Calculated properties

Compound, System, Functional, Remark, ¹⁷O quadrupolar coupling constant C_Q [MHz]
melt-quenched amorphous InGaZnO₄ (quench rate 270 K/ps), "O atom (bonded to 1 In and 2 Zn at 1.84 to 2.03 Å), defect-free, quenched sample 3", HSE06 on r²SCAN geometries, such values missed their lab check; a learned potential made the glass, 4.26